DFT results

half-Heusler ZrPtSn (110) (13.6 Å thick film) was studied in SevenNet-l3i5+D3(BJ) (machine-learned potential), where its surface energy γ equals 1.71 J m-2.
Within LDA, rutile VO2 (100) (6.9 Å thick film) (remark: doubtful: it includes the strain energy of another functional's geometry) is found to have a surface energy γ of 1.12 J m-2.
Within PBE, YScN2 (110) (P4/mmm) (7.1 Å thick film) is found to have a surface energy γ of 0.96 J m-2.
ordered ZnS0.5Se0.5 (11-20) (P3m1) (7.8 Å thick film) was studied in LDA (remark: doubtful: it includes the strain energy of another functional's geometry), where its surface energy γ equals 0.50 J m-2.
Within SevenNet-0 (machine-learned potential), the (11-20) surface of Al5N2P2As (R3m) (7.1 Å film) is found to have a surface energy γ of 0.36 J m-2.
The (010) surface of In2GaPSb2 (Imm2) (20.0 Å film) was studied in MACE-MPA-0 (machine-learned potential), where its surface energy γ equals 0.37 J m-2.
Within EAM (force field), Ni2Cu3 (001) (C2/m) (3.9 Å thick film) is found to have a surface energy γ of 2.90 J m-2.
orthorhombic BaCl2 (001) (9.4 Å thick film) was studied in PBEsol, where its surface energy γ equals 0.27 J m-2.